Calculated properties

Q: What does DD-PBE0 on HSE06 geometries give for Ga on Hf's site in HfZrO4 (space group Pc) (polar orthorhombic phase, Hf and Zr in alternate (001) planes, charge -2, spin 1/2, about C1 symmetry, nucleus: Zr with 7 O at 2.01 to 2.29 Å, 3.46 Å from the atom with the most spin) (remark: this charge is never the stable one)?
A: The quadrupole coupling eQVzz/h of ⁹¹Zr is -24.2 MHz and the net spin on the atom (in its Voronoi cell) is 0.006 electrons.

Task: estimate the transition-state theory on PBE0-D3(BJ) with Lindemann falloff result for the gas-phase reaction Al(N(CH3)2)2(MeCp) → AlH(N(CH3)2)(MeCp) + CH3NCH2 (remark: the same calculation in ωB97M-V missed its lab check on main-group rates).
Answer: log10 of the rate constant in s⁻¹ (300 °C, in 100 Pa of N2) -2.8

Task: estimate the HSE06-D3(BJ)//r2SCAN+rVV10 result for the reaction Hf* + 4 Cl* + en(g) → Hf vacancy + HfCl4(en)(g) (en = ethylenediamine) at a top Hf atom (originally bonded to 4 O and 3 Cl) on Cl-covered monoclinic HfO2(-111), 9.2 Cl atoms/nm² (A = 1.31 nm² per surface cell) (remark: not checked against measurements; includes the strain of a crowded layer; may include a rearrangement of the surface).
Answer: overall reaction energy per atom removed -0.17 eV

Task: estimate the B2GP-PLYP-D3(BJ)//ωB97X-D3(BJ) result for the gas-phase ion-pair formation e⁻ + SiF2(NHtBu) → SiF(NHtBu)⁺ + F⁻ + e⁻ (remark: not checked against measurements).
Answer: thermochemical threshold energy at 0 K 9.78 eV